Crystal & Space group & Case & Theory & Remark & Result \\
\hline
OH/H-terminated Si(100)-(2×1) (one of each per dimer, all OH on the same side of the dimer row) & - & band of the symmetric Hf-O stretch of O bonded to Hf and Si (mixed with the Si-O stretch of O bonded to Hf and Si; one mode per cell) at the reacting site after the step O-H* + O-HfCl3* → (O)2HfCl2* + HCl (earlier: HfCl4 binds at O-H and loses Cl as HCl), 1.2 nm² surface cell & r2SCAN+rVV10 & the product may have lower forms & mean length of the stretching bonds 1.921 Å; Cartesian force constant between the bond's two atoms (along the bond) 21.7 eV/Å²; share of the named motion in the band 60 % \\
gaseous TiMe4 & - & name: tetramethyltitanium & binary-encounter-Bethe (BEB) theory on G0W0 levels//ωB97X-D3(BJ) & not checked against measurements & peak total electron-impact ionization cross section 18.0 Å²; electron energy at the peak of the ionization cross section 70 eV \\
O-deficient, La-doped monoclinic HfO$_2$ (P21/c), 6.25% of cation sites holding La and 1.56% of O sites empty for charge neutrality & - & epitaxially strained to the (111) plane of the polar phase at +3% biaxial strain, in its own lowest-energy orientation, single Hf$_{30}$La$_2$O$_{63}$ SQS & r2SCAN+rVV10 & not checked against measurements & energy relative to the polar Pca21 film -37.1 meV per formula unit \\
β-ZrF$_4$(100) with one extra ZrF$_4$ unit & - & reaction Zr(CF3COO)* + 3 F* → ZrF3(CF3COO)(g) at the added Zr atom (originally bonded to 6 F), 1.54 nm² supercell & r2SCAN+rVV10 & not checked against measurements & desorption energy of the etch product 2.73 eV \\
diamond (C) & - & substitutional tungsten atom, charge +1, spin 1/2, about D2d symmetry, nucleus: W with 12 C at 1.86 to 2.60 Å, part of the defect and with the most spin & DD-PBE0 on HSE06 geometries & transition-metal guests' couplings missed their lab check; the orbital term is left out, and may be large; the isotropic part lacks core polarization & axial ¹⁸³W hyperfine coupling b (A∥ = a + 2b) -28.4 MHz \\
gaseous PtF5 & - & name: platinum pentafluoride & CCSD(T)//ωB97X-D3(BJ) & not checked against measurements & adiabatic ionization energy 13.17 eV; vertical electron affinity 5.61 eV; adiabatic electron affinity 5.89 eV; anion vertical detachment energy 6.14 eV \\
zinc blende AlN with Mg on 4.17% of the cation sites and Ge on 4.17% of the cation sites & - & stress-free, one quasi-random Al44Mg2Ge2N48 cell & LDA & not checked against measurements & lattice constant a 4.357 Å \\
α-cristobalite SiO$_2$(101) with a single-silanol surface concentration of 4.9 × 10¹⁴ cm⁻² & - & reaction O-H* + SiCl4 + NMe3 → O-SiCl3* + NMe3·HCl (first ligand exchange), cell area 1.63 nm² & transition-state theory on HSE06-D3(BJ)//r2SCAN+rVV10 & r2SCAN+rVV10 missed its lab check on barriers; a lower path may exist & log10 of the rate constant of crossing the barrier in s⁻¹ (from the adsorbed state, 100 °C) 1.1; log10 of the rate constant of crossing the barrier in s⁻¹ (from the adsorbed state, 200 °C) 3.2; log10 of the rate constant of crossing the barrier in s⁻¹ (from the adsorbed state, 300 °C) 4.6; log10 of the rate constant of crossing the barrier in s⁻¹ (from the adsorbed state, 400 °C) 5.6 \\
hydroxylated hexagonal La2O3(0001), with 10.0 OH per nm² & - & reaction O-H* + HfCp(NMe2)3 → O-Hf(C5H5)(NMe2)2* + HNMe2 (first ligand exchange), cell area 1.20 nm² & HSE06-D3(BJ)//r2SCAN+rVV10 & r2SCAN+rVV10 missed its lab check on barriers & activation barrier (from the adsorbed state) 0.30 eV; transition-state energy (relative to the separated reactants) -1.31 eV; reverse barrier (from the adsorbed products) 0.82 eV; overall barrier (largest rise from any state to a later one, desorption included) 0.30 eV \\
a parallel bilayer of MgBr2 on HfSe2 in AbC CaB stacking & - & sites lettered from the bottom, anions in capitals, strained to a common lattice & HSE06-D3(BJ) on r2SCAN+rVV10 geometries & not checked against measurements; sensitive to the layer spacing, which this method didn't relax & energy relative to AbC AbC stacking 92.45 meV per unit cell \\
a shorted capacitor of wurtzite Al0.67Sc0.33N (0001) between W(110) electrodes & - & 8 cation planes thick, ordered alloy with zigzag chains of the rarer cation, bcc W strained to fit the film, abrupt single-domain model, with 2/3 N added for each outermost cation at its top interface, at the top electrode & PBEsol on r2SCAN+rVV10 geometries & the same calculation in r2SCAN+rVV10 missed its lab check; an electrode reconstructed; includes any change in the interface's bonding & change in the electron barrier on polarization switching (pointing away from the electrode minus toward it) -0.12 eV \\
interstitial carbon near the interfaces of SiO$_2$ with the two polar faces of 4H-SiC (model 3) & - & 4H-SiC(000$\bar{1}$)/a-SiO$_2$, C face, interface 2, 5.0 Å into a-SiO$_2$, with 1 O + 1 Si nearest neighbours in charge state +2 and 1 O + 2 Si in charge state -2 & HISS & one site in one model; shallow levels aren't counted; includes a wider rearrangement of the stack & stable charge with the Fermi level at the VBM of 4H-SiC 2 e; stable charge with the Fermi level at the CBM of 4H-SiC 0.00 e \\
amorphous oxide of In and Zn in the atomic ratio 1:2 & - & O atom (bonded to 1 In and 3 Zn; 3.32 Å from the defect) at interstitial H (charge +1; as a hydroxyl; nearest metals Zn at 2.3 Å, In at 2.5 Å, In at 2.6 Å, In at 2.8 Å and In at 2.9 Å) & r2SCAN & not checked against measurements; a learned potential made the glass; without the cell's charged background, about 0.2 eV higher per unit of positive charge; with the core hole its sign may differ & initial-state O 1s binding-energy shift (relative to its element's mean in the defect-free film) 0.28 eV; initial-state O 1s binding-energy shift (relative to the same atom without the defect) 0.11 eV \\
reaction Ir(Me-amd)(CO)2* → Ir(Me-amd)(CO)* + CO* on Ir(111) precovered with 7.4 Si per nm² & - & 1.61 nm² cell, Me-amd: N,N'-dimethylacetamidinate & rev-vdW-DF2 & this method missed its lab check on clean surfaces' barriers; the barrier may be far too high, as the path may not begin at the reactant's lowest pose & energy of the transition state relative to the gas-phase reactant -1.21 eV \\
AlN & - & hydrogen–carbon defect pair (H$_{i}$–C$_{N}$), q = +1, point group Cs & HSE06 at r2SCAN's lattice & - & bond length C-H (at the defect) 1.103 Å \\
β-Ga$_2$O$_3$ & C2/m & rhenium substitutional on gallium, charge +3, spin 1/2, on the Ga site with 6 O at a mean 2.00 Å, about Cs symmetry, nucleus: Ga with 4 O at 1.81 to 1.94 Å, 3.53 Å from the atom with the most spin, mean of 2 alike & HSE06 & - & quadrupole coupling eQVzz/h of ⁶⁹Ga 32.4 MHz; field-gradient asymmetry η 0.14; net spin on the atom (in its Voronoi cell) 0.001 electrons; net p spin on the atom (in its PAW sphere) 0.001 electrons \\
Re adsorbed on free-standing single-layer 2H-MoS$_2$ & - & - & HSE06 & the same atoms are lower as another defect; such values missed their lab check & transition level above valence band (0/-1) 1.80 eV; transition level below conduction band (0/-1) 0.42 eV; transition level relative to the vacuum level (0/-1) -4.58 eV \\
W$_2$N & I4$_1$/amd & nickel hopping between interstitial positions & r2SCAN & - & Bader charge of Ni (at the transition state) -0.17 e; magnetic moment of Ni (at the transition state) 0 μB; relaxation volume (at the transition state) 17.8 Å³; shortest Ni-N distance (at the transition state) 2.03 Å; shortest Ni-W distance (at the transition state) 2.16 Å \\
W2C & P-31m & O trapped at a vacancy of C, the lowest of the inequivalent C sites, O next to 4 W and 2 C, including the vacancy's formation, O taken from H2O with release of H2, removed C referred to the pure element & PBEsol on rescaled r2SCAN geometries & not checked against measurements & solution energy (without zero-point energy) 1.68 eV; solution energy (with zero-point energy from r2SCAN) 1.50 eV \\
reaction AlH(Cp)* → AlH* + (Cp)* on Al/Rh-terminated RhAl(110) & - & - & harmonic transition-state theory on r2SCAN+rVV10//rev-vdW-DF2 & the same calculation in rev-vdW-DF2 missed its lab check on barriers; an adsorbate's ring lies on the surface, and has nearly left its metal & log10 of the forward rate constant in s⁻¹ (200 °C) 9.7; log10 of the forward rate constant in s⁻¹ (300 °C) 10.3; log10 of the forward rate constant in s⁻¹ (400 °C) 10.8 \\
bare Cu$_2$O(111) surface & - & O atom (bonded to H and C, and to Cu of the surface; donating an H bond to O) of intact adsorbed MeOH, areal coverage of 0.81 per square nanometer & PBEsol ΔSCF on r2SCAN+rVV10 geometries & not checked against measurements; another termination may be more stable; the surface is metastable, as it has a lower form; includes a rearrangement of the slab & core-level O 1s binding-energy shift (relative to O bonded to H and C in gaseous MeOH) -0.21 eV \\
a shorted capacitor of polar (Pca21) Hf0.5Zr0.5O2 (001) between Si-ended CoSi2(001) electrodes & - & 8 cation planes thick, ordered alloy, fluorite-type CoSi2 strained to fit the film, abrupt single-domain model, polarization counted from cubic fluorite, with 1 O added for each outermost cation at its top interface, polarized away from the top interface & r2SCAN+rVV10 & not checked against measurements; the electrode is strained by up to 5.1% & out-of-plane polarization in the film's middle as a share of the bulk's 102 % \\
gaseous CH3C≡CH & - & name: propyne & binary-encounter-Bethe (BEB) theory on G0W0 levels//ωB97X-D3(BJ) & this method missed its lab check & peak total electron-impact ionization cross section 7.39 Å² \\
Al$_7$BN$_8$ & Cm & interstitial palladium, ordered alloy & r2SCAN with HSE06 band edges & a lower state may be missing & zero phonon line (electron capture at charge +1) 3.41 eV; relaxation energy (electron capture at charge +1) 0.73 eV; mean phonon energy (electron capture at charge +1) 88 meV; lower bound on the Huang Rhys factor (electron capture at charge +1) 8.3; classical barrier to nonradiative capture (electron capture at charge +1) 2.45 eV; emission width at 300 K (electron capture at charge +1) 0.62 eV \\